Simulation summary

PET-OMat-S (machine-learned potential) gives orthorhombic In9MoNb2 (Fmmm) a Voigt–Reuss–Hill shear modulus of 33.56 GPa, a VRH Young's modulus of 88.75 GPa, a Γ-point frequency of the computational cell's topmost phonon branch of 176.1 cm-1, an excess enthalpy over a mechanical mixture of I4/mmm MoIn3 and I4/mmm NbIn3 of 1.700 meV/atom, a Poisson's ratio (Voigt–Reuss–Hill average) of 0.322 and a longitudinal sound velocity v_l (polycrystalline) of 3.861 km s⁻¹. PET-OMat-S (machine-learned potential) predicts that hexagonal In3Ni2Sr (P6/mmm) has a Voigt–Reuss–Hill shear modulus of 24.89 GPa, a VRH Young's modulus of 66.36 GPa, a C11 of 85.22 GPa, a C12 of 43.79 GPa, a C13 of 63.89 GPa and a C33 of 97.19 GPa.